HfTiVN3 (C2)
functional: LDA (VWN)
density of states within about 0.4 eV of the Fermi level: 0.571 states/eV per atom
largest spin moment on one atom: 0.000 μB

V2O5 (Pmm2), on the lattice of Ta2O5
functional: DFT (PBE)
density of states within about 0.4 eV of the Fermi level: 0.223 states/eV per atom

trigonal NbTa2ReTe8 (#156)
functional: optB88-vdW
remark: doubtful
density of states within about 0.4 eV of the Fermi level: 0.720 states/eV per atom

NiSiN2 (P3m1)
functional: DFT-LDA
density of states within about 0.4 eV of the Fermi level: 0.528 states/eV per atom

triclinic TaNb2WO8 (#2), uniaxial [010] strain of -3%, laterally clamped
functional: DFT (PBEsol)
density of states within about 0.4 eV of the Fermi level: 0.407 states/eV per atom
energy relative to the unstrained cell: 13.59 meV/atom
uniaxial stress, positive in tension: -13.29 GPa

orthorhombic MgCu2O3 (#59), ε_biax = -3% in the (001) plane
functional: DFT (PBEsol)
density of states within about 0.4 eV of the Fermi level: 0.344 states/eV per atom
energy relative to the unstrained cell: 15.32 meV/atom
mean in-plane stress, positive in tension: -8.128 GPa

Si6CGe5 (P3m1), -3% biaxial strain in the (0001) plane
functional: DFT-LDA
density of states within about 0.4 eV of the Fermi level: 0.103 states/eV per atom

HfSi5C3Ge3 (Pm)
functional: DFT (PBE)
density of states within about 0.4 eV of the Fermi level: 0.297 states/eV per atom